Computed values

compound  case  method  remark  result
the reaction cyclo[C(CHCH3)CHCHCHCH]* + O* → cyclo[C(CHCH2)CHCHCHCH]* + OH* on Ir(211)  -  rev-vdW-DF2  this method missed its lab check  ΔE‡ from the separately adsorbed reactants 1.32 eV
reaction MoO2Cl2* + H* → MoO2Cl* + HCl* on Mo(110) precovered with 10.7 H per nm²  lateral cell area: 1.12 nm²  r²SCAN+rVV10//rev-vdW-DF2  the same calculation in rev-vdW-DF2 missed its lab check on clean surfaces' barriers; the layer rearranges into a higher form than its reference, and a lower one may exist; it may split as it lands; only an estimate, as no saddle converged  ΔE‡ from the separately adsorbed reactants 2.39 eV
SiI_ads + H_ads -> HI_ads + Si_ads on Mo3Si(110) (Si-terminated)  -  optB88-vdW//rev-vdW-DF2  the same calculation in rev-vdW-DF2 missed its lab check; the path may rise further; only an estimate, as no saddle converged  ΔE‡ from the separately adsorbed reactants 1.32 eV
surface step Ti(CH3)Cl3* + H* → TiCl3* + CH4* on γ-TiAl(110) terminated by Al  -  RPBE//rev-vdW-DF2  a much lower path may exist  ΔE‡ from the separately adsorbed reactants 1.28 eV
the reaction CH2CHCHCH2O* + O* → CH2CHCHCHO* + OH* on Rh(111)  -  rev-vdW-DF2  this method missed its lab check; a lower path, on which other bonds change too, may exist; only an estimate, as no saddle converged  ΔE‡ from the separately adsorbed reactants 1.22 eV
the reaction Me-amd* + N2H4* → HMe-amd* + NH2NH* on Ru(0001)  HMe-amd: N,N'-dimethylacetamidine, Me-amd: N,N'-dimethylacetamidinate  r²SCAN+rVV10//rev-vdW-DF2  the same calculation in rev-vdW-DF2 missed its lab check  ΔE‡ from the separately adsorbed reactants 0.57 eV
reaction H2* + Cl* → HCl* + H* on Al/Ni-terminated NiAl(110) precovered with 8.5 Cl per nm²  lateral cell area: 0.94 nm²  rev-vdW-DF2  this method missed its lab check on clean surfaces' barriers; the barrier may be too high, as the path starts above the reactants' lowest state; the layer rearranges into a higher form than its reference, and a lower one may exist  ΔE‡ from the separately adsorbed reactants 1.20 eV; reverse barrier referenced to the products adsorbed separately 0.88 eV; change in apparent activation energy relative to the clean surface, both measured from the gas phase 1.22 eV
reaction SiBr* + H* → HBr* + Si* on Si-terminated C49-TiSi2(021) (axes a < c < b)  -  rev-vdW-DF2  this method missed its lab check  ΔE‡ from the separately adsorbed reactants 1.60 eV
reaction NH3* + I* → NH2* + HI* on Si-terminated NbSi2(10-12)  -  RPBE//rev-vdW-DF2  -  ΔE‡ from the separately adsorbed reactants 1.44 eV
Pt(CH2CHCH2)* + H* → Pt* + CH3CHCH2* on the Si-terminated PtSi(011) surface (lattice parameters b < a < c)  -  rev-vdW-DF2  this method missed its lab check; the saddle is mainly another motion than the bond's breaking  ΔE‡ from the separately adsorbed reactants 1.50 eV
elementary step Mo(OH)* + H* → Mo* + H2O* on Mo5Si3(110) with Si termination  -  RPBE//rev-vdW-DF2  probably too high; only an estimate, as no saddle converged; the top lies below the separated reactants or products  ΔE‡ from the separately adsorbed reactants 1.71 eV
the reaction Cu(CH3)* + H* → Cu* + CH4* on Cu(111)  -  optB88-vdW//rev-vdW-DF2  the same calculation in rev-vdW-DF2 missed its lab check; the saddle is only one stage's, and another may be higher; DFT didn't follow the whole path  ΔE‡ from the separately adsorbed reactants 0.77 eV